HSE06+SOC run on ordered Hf₀.₇₅Zr₀.₂₅S₂ (R3̄m) finished: undoped carriers of each sign (900 K) = 6.1e+15 per cm³
HSE06+SOC run on PtFeTi₂Sb₂ (I4̄2d) finished: undoped carriers of each sign (900 K) = 5.3e+16 per cm³
HSE06+SOC run on Sc₇CoBr₁₂ (R3̄) (remark: The electrons are so heavy that they may hop rather than move in bands, which the calculation assumes) finished: undoped carriers of each sign (300 K) = 2.8e+15 per cm³, undoped carriers of each sign (600 K) = 3.3e+18 per cm³, undoped carriers of each sign (900 K) = 4.1e+19 per cm³
HSE06+SOC run on BeAg₂GeSe₄ (I4̄) finished: undoped carriers of each sign (900 K) = 1.3e+15 per cm³
HSE06+SOC run on SiTe (Cm) finished: undoped carriers of each sign (600 K) = 1.4e+16 per cm³, undoped carriers of each sign (900 K) = 5.7e+17 per cm³
r2SCAN+SOC run on RuTiGe (Ima2) (remark: The undoped crystal's own electrons and holes change the coefficient by 10 μV/K or more up to 10²¹ per cm³ at 300 K, up to 10²¹ at 600 K and up to 10²¹ at 900 K, and the second set's often at heavier doping and lower temperature too. Those values, of which some even have their sign reversed, hang on the overlap, and on giving electrons and holes the same relaxation time. HSE06 gives these bands no gap) finished: undoped carriers of each sign (300 K) = 1.2e+21 per cm³, undoped carriers of each sign (600 K) = 1.4e+21 per cm³, undoped carriers of each sign (900 K) = 1.7e+21 per cm³
r2SCAN+SOC run on ordered In₀.₅Ga₀.₅N (Pmc2₁) (remark: The undoped crystal's own electrons and holes change the coefficient by 10 μV/K or more up to 10¹⁸ per cm³ at 900 K, and the second set's often at heavier doping and lower temperature too. Those values hang on the gap, and on giving electrons and holes the same relaxation time. r2SCAN usually makes a gap too narrow. HSE06 gives these bands a gap of 1.60 eV) finished: undoped carriers of each sign (600 K) = 4.9e+15 per cm³, undoped carriers of each sign (900 K) = 1.6e+17 per cm³
r2SCAN+SOC run on Ni₃Cs₂S₄ (P6₃/mmc) (remark: The undoped crystal's own electrons and holes change the coefficient by 10 μV/K or more up to 10¹⁹ per cm³ at 900 K, and the second set's often at heavier doping and lower temperature too. Those values, of which some even have their sign reversed, hang on the gap, and on giving electrons and holes the same relaxation time. r2SCAN usually makes a gap too narrow. HSE06 gives these bands a gap of 2.37 eV) finished: undoped carriers of each sign (600 K) = 2.1e+16 per cm³, undoped carriers of each sign (900 K) = 1.5e+18 per cm³
r2SCAN+SOC run on Ba5Bi2OSe (P4/mmm) (remark: The undoped crystal's own electrons and holes change the coefficient by 10 μV/K or more up to 10¹⁸ per cm³ at 600 K and up to 10¹⁹ at 900 K, and the second set's often at heavier doping and lower temperature too. Those values hang on the gap, and on giving electrons and holes the same relaxation time. r2SCAN usually makes a gap too narrow. HSE06 gives these bands a gap of 0.44 eV) finished: undoped carriers of each sign (300 K) = 1.4e+16 per cm³, undoped carriers of each sign (600 K) = 7.7e+17 per cm³, undoped carriers of each sign (900 K) = 4.3e+18 per cm³
HSE06+SOC run on Sn2S3 (P21/m) finished: undoped carriers of each sign (600 K) = 6.3e+15 per cm³, undoped carriers of each sign (900 K) = 3.3e+17 per cm³
HSE06+SOC run on Ga₈As₇N (F4̄3m) finished: undoped carriers of each sign (300 K) = 2.1e+19 per cm³, undoped carriers of each sign (600 K) = 4.2e+19 per cm³, undoped carriers of each sign (900 K) = 6.6e+19 per cm³
HSE06+SOC run on CdAg₂SiTe₃S (Cm) finished: undoped carriers of each sign (600 K) = 3e+14 per cm³, undoped carriers of each sign (900 K) = 2.7e+16 per cm³
HSE06+SOC run on Sr₄SbNTe (Cmcm) finished: undoped carriers of each sign (600 K) = 6.2e+14 per cm³, undoped carriers of each sign (900 K) = 4.5e+16 per cm³
r2SCAN+SOC run on BiAg₂LaO₂Se₂ (P4mm) (remark: The undoped crystal's own electrons and holes change the coefficient by 10 μV/K or more up to 10¹⁸ per cm³ at 600 K and up to 10²⁰ at 900 K, and the second set's often at heavier doping and lower temperature too. Those values, of which some even have their sign reversed, hang on the gap, and on giving electrons and holes the same relaxation time. r2SCAN usually makes a gap too narrow. HSE06 gives these bands a gap of 0.92 eV) finished: undoped carriers of each sign (300 K) = 4.9e+14 per cm³, undoped carriers of each sign (600 K) = 3.4e+17 per cm³, undoped carriers of each sign (900 K) = 3.9e+18 per cm³
r2SCAN+SOC run on Ag₂SrO₄ (I4₁/a) (remark: The undoped crystal's own electrons and holes change the coefficient by 10 μV/K or more up to 10¹⁹ per cm³ at 900 K, and the second set's often at heavier doping and lower temperature too. Those values hang on the gap, and on giving electrons and holes the same relaxation time. r2SCAN usually makes a gap too narrow. HSE06 gives these bands a gap of 2.47 eV; The holes are so heavy that they may hop rather than move in bands, which the calculation assumes) finished: undoped carriers of each sign (900 K) = 4.9e+17 per cm³
HSE06+SOC run on tetragonal TlSe (I4/mcm) finished: undoped carriers of each sign (300 K) = 1.9e+15 per cm³, undoped carriers of each sign (600 K) = 3.9e+17 per cm³, undoped carriers of each sign (900 K) = 3.2e+18 per cm³
r2SCAN+SOC run on SnAu₂SrS₄ (I222) (remark: The undoped crystal's own electrons and holes change the coefficient by 10 μV/K or more up to 10¹⁸ per cm³ at 900 K, and the second set's often at heavier doping and lower temperature too. Those values hang on the gap, and on giving electrons and holes the same relaxation time. r2SCAN usually makes a gap too narrow. HSE06 gives these bands a gap of 1.50 eV) finished: undoped carriers of each sign (600 K) = 1.5e+15 per cm³, undoped carriers of each sign (900 K) = 8.3e+16 per cm³
HSE06+SOC run on Bi2Cu2O2SeS (P4mm) finished: undoped carriers of each sign (600 K) = 2.5e+16 per cm³, undoped carriers of each sign (900 K) = 8e+17 per cm³
r2SCAN+SOC run on cubic perovskite YbCsF₃ (remark: The undoped crystal's own electrons and holes change the coefficient by 10 μV/K or more up to 10²¹ per cm³ at 300 K, up to 10²¹ at 600 K and up to 10²¹ at 900 K, and the second set's often at heavier doping and lower temperature too. Those values, of which some even have their sign reversed, hang on the gap, and on giving electrons and holes the same relaxation time. r2SCAN can close a real gap. HSE06 gives these bands a gap of 1.18 eV; The holes are so heavy that they may hop rather than move in bands, which the calculation assumes) finished: undoped carriers of each sign (300 K) = 6.6e+20 per cm³, undoped carriers of each sign (600 K) = 9.2e+20 per cm³, undoped carriers of each sign (900 K) = 1.2e+21 per cm³
HSE06+SOC run on SrInAs (Pnma) finished: undoped carriers of each sign (300 K) = 1.3e+20 per cm³, undoped carriers of each sign (600 K) = 1.6e+20 per cm³, undoped carriers of each sign (900 K) = 2.2e+20 per cm³
r2SCAN+SOC run on PbAgEr (P6̄2m) (remark: The undoped crystal's own electrons and holes change the coefficient by 10 μV/K or more up to 10²⁰ per cm³ at 300 K, up to 10²¹ at 600 K and up to 10²¹ at 900 K, and the second set's often at heavier doping and lower temperature too. Those values, of which some even have their sign reversed, hang on the overlap, and on giving electrons and holes the same relaxation time. r2SCAN can close a real gap. In the DFT code and without spin-orbit coupling, HSE06 gives these bands no gap) finished: undoped carriers of each sign (300 K) = 2.3e+20 per cm³, undoped carriers of each sign (600 K) = 2.8e+20 per cm³, undoped carriers of each sign (900 K) = 3.6e+20 per cm³
HSE06+SOC run on antiperovskite AlY₃C finished: undoped carriers of each sign (300 K) = 9.3e+19 per cm³, undoped carriers of each sign (600 K) = 1.3e+20 per cm³, undoped carriers of each sign (900 K) = 2.1e+20 per cm³
r2SCAN+SOC run on 1T-ZrTe2 (P-3m1) (remark: The undoped crystal's own electrons and holes change the coefficient by 10 μV/K or more up to 10²⁰ per cm³ at 300 K, up to 10²¹ at 600 K and up to 10²¹ at 900 K, and the second set's often at heavier doping and lower temperature too. Those values, of which some even have their sign reversed, hang on the overlap, and on giving electrons and holes the same relaxation time. r2SCAN can close a real gap. HSE06 gives these bands no gap) finished: undoped carriers of each sign (300 K) = 4.9e+20 per cm³, undoped carriers of each sign (600 K) = 5.4e+20 per cm³, undoped carriers of each sign (900 K) = 6.1e+20 per cm³
r2SCAN+SOC run on chalcopyrite CdSiSb₂ (remark: The undoped crystal's own electrons and holes change the coefficient by 10 μV/K or more up to 10¹⁹ per cm³ at 900 K, and the second set's often at heavier doping and lower temperature too. Those values hang on the gap, and on giving electrons and holes the same relaxation time. r2SCAN usually makes a gap too narrow. HSE06 gives these bands a gap of 0.84 eV) finished: undoped carriers of each sign (300 K) = 4.2e+13 per cm³, undoped carriers of each sign (600 K) = 3.8e+16 per cm³, undoped carriers of each sign (900 K) = 7.2e+17 per cm³
HSE06+SOC run on TaS₃ (P2₁/m) finished: undoped carriers of each sign (300 K) = 3.4e+15 per cm³, undoped carriers of each sign (600 K) = 1.1e+18 per cm³, undoped carriers of each sign (900 K) = 1e+19 per cm³
HSE06+SOC run on SnZnCu₂Se₂S₂ (Fmm2) finished: undoped carriers of each sign (600 K) = 5.7e+15 per cm³, undoped carriers of each sign (900 K) = 1.9e+17 per cm³
HSE06+SOC run on half-Heusler BiNiY (F4̄3m) finished: undoped carriers of each sign (300 K) = 1e+18 per cm³, undoped carriers of each sign (600 K) = 1.3e+19 per cm³, undoped carriers of each sign (900 K) = 3.8e+19 per cm³
HSE06+SOC run on HfS2 (Fd-3m) finished: undoped carriers of each sign (900 K) = 1.9e+16 per cm³
r2SCAN+SOC run on ordered SnSe₀.₅S₀.₅ (Pmn2₁) (remark: The undoped crystal's own electrons and holes change the coefficient by 10 μV/K or more up to 10¹⁸ per cm³ at 900 K, and the second set's often at heavier doping and lower temperature too. Those values hang on the gap, and on giving electrons and holes the same relaxation time. r2SCAN usually makes a gap too narrow. HSE06 gives these bands a gap of 1.01 eV) finished: undoped carriers of each sign (600 K) = 1.2e+16 per cm³, undoped carriers of each sign (900 K) = 3.7e+17 per cm³
r2SCAN+SOC run on Ca₂Sb (I4/mmm) (remark: The undoped crystal's own electrons and holes change the coefficient by 10 μV/K or more up to 10²⁰ per cm³ at 300 K, up to 10²¹ at 600 K and up to 10²¹ at 900 K, and the second set's often at heavier doping and lower temperature too. Those values, of which some even have their sign reversed, hang on the gap, and on giving electrons and holes the same relaxation time. r2SCAN usually makes a gap too narrow. HSE06 gives these bands a gap of 0.43 eV) finished: undoped carriers of each sign (300 K) = 1.6e+19 per cm³, undoped carriers of each sign (600 K) = 9.2e+19 per cm³, undoped carriers of each sign (900 K) = 2e+20 per cm³
HSE06+SOC run on In₅Bi₃S₁₂ (C2/m) finished: undoped carriers of each sign (900 K) = 2.1e+15 per cm³
HSE06+SOC run on ordered Cd₀.₅Zn₀.₅O (Pna2₁) finished: undoped carriers of each sign (900 K) = 3.2e+15 per cm³